compound & symmetry & system & method & remark & result \\
\hline
C₁₂H₈N₂O₄ & P1̄ & - & HSE06+D3 & - & calculated minimum direct band gap 3.600 eV \\
VCo & Pm3̄m & +3% uniaxial strain along [111], other dimensions held & hybrid DFT (HSE06) & - & calculated VBM–CBM gap 0.00 eV \\
Fe₃Mn₂Pt₄Ni₃ & P2/m & - & DFT (PBEsol) & doubtful & a-axis lattice constant 5.202 Å; b-axis lattice constant 3.725 Å; lattice constant c 8.246 Å; density ρ 13.49 g/cm^3; average nearest-neighbor distance 2.552 Å; conventional-cell β 108.1 degrees \\
AlB2-type tantalum diboride & - & -0.5% uniaxial strain along [0001] & DFT-LDA & - & electronic DOS in a window of about ±0.2 eV centered on the Fermi energy 0.326 states/eV per atom; mean Fermi velocity ⟨v_F⟩ 8.885 10⁵ m/s \\
Lu2YAlO6 & R-3 & - & hybrid DFT (HSE06) & - & calculated minimum direct band gap 5.660 eV \\
SrMg₃PbN₄ & Cm & - & DFT (PBEsol) & - & Voigt–Reuss–Hill shear modulus 32.20 GPa; Young's modulus E in the Hill approximation 86.44 GPa; isotropic Poisson ratio (VRH) 0.342; longitudinal acoustic velocity (polycrystalline average) 5.002 km s⁻¹; polycrystalline transverse sound velocity 2.450 km s⁻¹ \\
TiNi₂ & Immm & - & AM05 & doubtful: it relaxed to a cell whose proportions differ from the given one's by over 8% & electronic DOS in a window of about ±0.2 eV centered on the Fermi energy 0.812 states/eV per atom; mean Fermi velocity ⟨v_F⟩ 2.854 10⁵ m/s \\
PtTe2 & P-3m1 & +1% biaxial strain in the (0001) plane & DFT (r2SCAN) & - & electronic DOS in a window of about ±0.2 eV centered on the Fermi energy 0.393 states/eV per atom; elastic strain energy 2.592 meV per atom; half-trace of the in-plane stress tensor (compression negative) 1.569 GPa \\
Cs4Ca2Cl4IBr3 & Amm2 & +1% uniaxial strain along [010] & DFT (r2SCAN) & - & elastic strain energy 0.286 meV per atom; uniaxial stress (tension positive) 0.295 GPa \\
CoCu₆Al₇ & P2/m & - & r2SCAN+rVV10 & - & E_f -0.25 eV atom⁻¹ \\
PbTiAs2O8 & C2/m & - & TASK & doubtful & hole effective mass m_h* harmonically averaged over directions 1.296 m₀ \\
Cr3Pd & Pm-3n & on the lattice of V3Pd & AM05 & doubtful & electronic DOS in a window of about ±0.2 eV centered on the Fermi energy 1.678 states/eV per atom \\